Simulation summary

| crystal | space group | case | method | remark | result |
|---|---|---|---|---|---|
| Mn2Bi | P4/nmm, #129 | - | PBEsol+SOC | not the ground state | magnetic moment 1.67 Bohr magnetons per atom |
| MoPd2 | Immm, #71 | - | TM | - | atomic volume 14.7 Å3/atom |
| CoCu8 | I4/mmm, #139 | - | MACE-MPA-0 (machine-learned potential) | - | formation energy per atom 0.08 eV per atom |
| NaErSe2 | R-3m, #166 | - | HSE06 | - | atomic volume 25.4 Å3/atom |
| V2Te | P4/nmm, #129 | same cell size and shape as Ta2Te | r²SCAN+D3(BJ) | doubtful: a control may not isolate what it is meant to, or may not be quite as described; without LO-TO splitting | ω_max(Γ) 295 cm^-1 |
| NiAs-type SnCu | P63/mmc | - | rev-vdW-DF2 | without LO-TO splitting | ω_max(Γ) 223 cm^-1 |
| ZrC | P6/mmm | - | PBEsol | - | minimum optical phonon frequency ω_min at the Γ point (imaginary modes negative) 144.3 cm^-1 |
| SnGe4C | I-4m2, #119 | - | HSE06 | without LO-TO splitting | ω_max(Γ) 516 cm^-1 |
| KScPo2 | P63/mmc | - | vdW-DF-C09 | - | calculated smallest direct gap 1.043 eV |
| Ag2Au3Zn | P4/mmm, #123 | - | HSE06 | - | calculated Eg 0.00 eV |
| B2NAs | P-4m2, #115 | under 7.5 GPa | LDA | - | calculated Eg 0.00 eV |
| Si4CGe3 | Amm2 | - | PBEsol | - | electronic density of states near the Fermi level (within about 0.2 eV) 0.092 states/eV per atom |
| MnCoP4 | P2/m, #10 | - | TM | - | electronic density of states near the Fermi level (within about 0.2 eV) 0.203 states/eV per atom; spin polarization near the Fermi level -36.30 %; maximum local spin moment 0.572 Bohr magnetons |
| GaAl2PBi2 | Imm2, #44 | - | TM | - | formation energy per atom 0.03 eV per atom |
| PtPdSi | F-43m, #216 | - | r²SCAN | - | atomic volume 15.4 Å3/atom |
| Tl2BaSn2Te4 | C2/m, #12 | ε_[010] = -3%, uniaxial | r²SCAN | doubtful | relative permittivity εr (electronic contribution, averaged over directions) 12.42; n∞ (orientational average) 3.525 |
| SrTaP2O8 | C2/m, #12 | +2% (001) biaxial strain, out-of-plane dimension fixed | r²SCAN | without LO-TO splitting | ω_max(Γ) 1187 cm^-1 |
| In2GaAl2As5 | I-4m2, #119 | - | PBEsol | - | compression modulus 64 GPa |
| CaAl2B2O7 | R32 | at 4 GPa | HSE06 | - | calculated Eg 6.63 eV |
| WMo3SSe7 | P3m1, #156 | under 3 GPa | rVV10 | - | atomic volume 19.9 Å3/atom |
| CsLiCdTe2 | I-4m2, #119 | - | r²SCAN | - | volumetric mass density 4.882 g/cm³; average nearest-neighbour interatomic distance 3.098 Å; unit-cell parameter a 4.665 Å; unit-cell edge length c 15.86 Å; mean Te-site bond distance (CN = 4) 2.868 Å |
| Be2Cd2S3Te | R3m | - | PBEsol | - | elastic tensor component C13 42.93 GPa; elastic tensor component C33 136.9 GPa; elastic tensor component C44 21.27 GPa; Poisson's ratio from the Hill-averaged bulk and shear moduli 0.330; vL (polycrystal) 4.644 km/s; transverse sound velocity vt of the polycrystalline aggregate 2.340 km/s |
| Ba2SrB2O6 | R-3m | - | PBEsol | - | formation energy per atom -2.88 eV per atom |
| SrMg2Ag4 | I4/mmm | - | HSE06 | doubtful | electronic density of states near the Fermi level (within about 0.2 eV) 0.267 states/eV per atom |
| NbSn3S8 | P-3m1 | - | r²SCAN+rVV10 | doubtful: it includes the strain energy of another functional's geometry | SnS2–NbS2 mixing energy (P-3m1 endmembers as reference) 64.61 meV per atom |
| zinc-blende SrO | F-43m | - | r²SCAN | doubtful: two programs disagree under PBEsol | average nearest-neighbour interatomic distance 2.424 Å; unit-cell parameter a 5.597 Å; mean Sr-site bond distance (CN = 4) 2.424 Å |
| Ti2NbSi2 | P4/mbm | - | PBEsol | - | compression modulus 170 GPa |
| KAgF6 | R-3m, #166 | under 6 GPa | r²SCAN+D4 | - | atomic volume 12.6 Å3/atom |
| AgCu4In | F-43m, #216 | - | BEEF-vdW | - | atomic volume 15.2 Å3/atom |
| ScWN3 | Pmc21 | - | PBEsol | - | atomic volume 11.7 Å3/atom |
| AlGa3S4F4 | P3m1, #156 | - | HSE06+D3 | - | largest normal-mode wavenumber at the simulation cell's Brillouin-zone center 829.9 cm^-1; GaSF–AlSF mixing energy (P3m1 endmembers as reference) 0.540 meV per atom |
| LiScTe2 | P-3m1, #164 | - | HSE06 | - | calculated Eg 1.24 eV |